Simulation summary

DFT-r2SCAN predicts that a neutral native Sr interstitial (Sr_i) in SrMg2Sn2 [P4/nmm] (30-atom cell) has a mean density of states in a window of roughly ±0.4 eV centred on EF of 0.154 states/eV per atom.
DFT-PBEsol gives the (110) surface of HfNbMn2 [P4/mmm] (6.5 Å film) a nearest-neighbor distance averaged over all atoms of 2.585 Å, a slab thickness between the outermost nuclei of 4.595 Å and a shortest interatomic distance of 2.493 Å.
DFT-HSE06 predicts that Sn substituting for P (next to 3 Al and 1 Ga) in Ga2AlPSb2 [P1] (1 in 6) (remark: doubtful: it includes the strain energy of another functional's geometry) has a ΔE_sub of 1.7 eV.
r2SCAN+SOC predicts that MoRuAl [I4mm] has a mean density of states in a window of roughly ±0.4 eV centred on EF of 0.479 states/eV per atom.